{"formula": "C8H2I3NO4Pb", "sg": "P3_1", "xc": "r2SCAN+rVV10", "elastic stiffness C15 [GPa]": -1.5}
{"formula": "Pb2PdO6", "sg": "Pnnm", "xc": "r²SCAN", "mean atomic volume [Å³ per atom]": 14}
{"formula": "Mn4Pd7Pt", "sg": "P-1", "xc": "r²SCAN", "plasma frequency [eV]": 4.23, "square root of the mean-square Fermi velocity [×10⁵ m/s]": 4.95, "ρ·λ [×10⁻¹⁶ Ω m²]": 14.7, "lowest Drude plasma frequency [eV]": 3.64, "maximum plasma frequency [eV]": 4.79, "figure of merit ρλ along the optimal transport axis [×10⁻¹⁶ Ω m²]": 12.3}
{"formula": "KNaTl2O2", "sg": "Cm", "xc": "r²SCAN", "Vzz at the K nucleus [×10²¹ V/m²]": -1.37, "quadrupole asymmetry parameter for potassium": 0.22, "magnitude of CQ(K) [MHz]": 2.00, "max. NQR freq. (K) [MHz]": 1.01, "Vzz at the Na nucleus [×10²¹ V/m²]": 1.35, "quadrupole asymmetry parameter for sodium": 0.07}
{"formula": "CoNiO8P2", "sg": "P2_1/m", "xc": "r2SCAN+U", "total magnetic moment per atom [μB/atom]": 0.0}
{"formula": "AgLi5Se3", "sg": "C2/c", "xc": "r²SCAN", "electron band mass [m_e]": 0.28}
{"formula": "Ge4Mg3Pt4", "sg": "Immm", "xc": "r²SCAN", "σ_abs/V for a small spherical nanoparticle in water at λ = 400–700 nm [μm²/μm³]": 18, "σ_abs/V for a small spherical nanoparticle in water at λ = 700–1350 nm [μm²/μm³]": 5.4}
{"formula": "CuS7SiTb3", "sg": "P6_3", "xc": "r2SCAN shifted to the HSE06 gap", "remark": "4f levels left out", "direct absorption onset at α = 1 μm⁻¹ [eV]": 3.14, "computed E_onset − Eg [eV]": 0.47, "direct absorption onset at α = 10 μm⁻¹ [eV]": 3.71, "α_dir(589 nm) [per μm]": 0.00, "ideal solar cell efficiency η (thickness L = 0.5 μm, direct absorption) [%]": 3.1}
{"formula": "Ba2GaO6W", "sg": "R-3m", "xc": "r2SCAN+U", "mean Bader charge on barium atoms [e]": 1.61, "mean Bader charge on gallium atoms [e]": 1.97, "mean Bader charge on tungsten atoms [e]": 2.80, "mean Bader charge on oxygen atoms [e]": -1.33}
{"formula": "LaCuMnSe3", "sg": "P21/m", "xc": "r²SCAN", "Vzz at the La nucleus [×10²¹ V/m²]": 6.25, "quadrupole asymmetry parameter for lanthanum": 0.93, "magnitude of CQ(La) [MHz]": 31.1, "max. NQR freq. (La) [MHz]": 6.05, "Vzz at the Cu nucleus [×10²¹ V/m²]": 1.00, "quadrupole asymmetry parameter for copper": 0.20}
{"formula": "C6H8Cl2N2O2Zn", "sg": "Pc", "xc": "r2SCAN+rVV10 shifted to the HSE06 gap", "direct absorption onset at α = 1 μm⁻¹ [eV]": 5.84, "computed E_onset − Eg [eV]": 0.01, "direct absorption onset at α = 10 μm⁻¹ [eV]": 5.87, "α_dir(589 nm) [per μm]": 0.00, "ideal solar cell efficiency η (thickness L = 0.5 μm, direct absorption) [%]": 0.0}
{"formula": "AgNZr3", "sg": "Pm-3m", "xc": "r²SCAN", "ΔEf [eV per atom]": -0.8}